According to r2SCAN+rVV10, monoclinic VNiTe4 (space group C2/m, No. 12) has a principal component of the electric field gradient at the nickel site of 1.41 ×10²¹ V/m², an EFG asymmetry parameter η at the Ni site of 0.82, a Ni quadrupolar coupling constant C_Q (absolute value) of 5.53 MHz, a position of the highest-frequency peak in the nickel NQR spectrum of 3.06 MHz, a principal component of the electric field gradient at the vanadium site of -4.37 ×10²¹ V/m² and an EFG asymmetry parameter η at the V site of 0.77. At the r2SCAN meta-GGA level, YHfCo2 (space group P4/mmm) shows an atomic volume of 17.4 Å^3/atom. At the r2SCAN meta-GGA level, orthorhombic In2Rh2La5 (space group Cmce, No. 64) shows an atomic volume of 29.6 Å^3/atom. At the r2SCAN+rVV10 level, triclinic C8H5F3N2O (space group P-1, No. 2) shows a hole mass m_h at 5 degrees from [011] of 2.2 m_0, a hole mass m_h at 16 degrees from [1−11] of 3.9 m_0 and a m_h* (11° from a*) of 6.6 m_0. At the r2SCAN meta-GGA level, cubic AgK3 (space group Fm-3m, No. 225) shows an absorption cross section per particle volume (C_abs/V) for a small sphere immersed in water, 400 to 700 nm of 83 μm²/μm³ and an absorption cross section per particle volume (C_abs/V) for a small sphere immersed in water, 700 to 1350 nm of 6.7 μm²/μm³. At the r2SCAN+rVV10 level, monoclinic C24H26Cl2N4O12 (space group P2/c, No. 13) shows a C11 of 39.8 GPa, a C12 of 23.1 GPa, a C13 of 25.0 GPa, a C22 of 37.9 GPa, a C23 of 13.3 GPa and a C33 of 36.2 GPa. At the r2SCAN meta-GGA level, tetragonal Ag3Te (space group I4/mmm, No. 139) shows a N_4d(E_F) of Ag in states/(eV·Ag atom) of 0.016, a N_5s(E_F) of Te in states/(eV·Te atom) of 0.041 and a N_5p(E_F) of Te in states/(eV·Te atom) of 0.19. At the r2SCAN meta-GGA level, tetragonal PdNi4La2Ge3 (space group P-4m2, No. 115) shows a worst-axis ρ_0λ of 36.7 ×10⁻¹⁶ Ω m².